Hf4CN3 [Pm-3m, #221]
functional: r2SCAN
volume-normalized absorption cross section of a small nanosphere in water (400–700 nm): 53 μm²/μm³
volume-normalized absorption cross section of a small nanosphere in water (700–1350 nm): 1.4 μm²/μm³

La2MgPt3Al4 [P-4m2, #115]
functional: r2SCAN
volume-normalized absorption cross section of a small nanosphere in water (400–700 nm): 25 μm²/μm³
volume-normalized absorption cross section of a small nanosphere in water (700–1350 nm): 5.9 μm²/μm³